DFT results

Compound, System, Functional, Remark, (+1/-1) charge transition level above the a-In₂O₃ VBM [eV]
near-interfacial H_i defect in an a-HfO₂/a-In₂O₃ stack, "within amorphous HfO₂, 0.9 Å off interface 2, attached to 1 O in charge state q = +1, to 2 In in charge state q = -1", TASK, one site in one model; one charge is only metastable; not converged with the cell's size; the same calculation in HSE06 missed its lab check, 3.23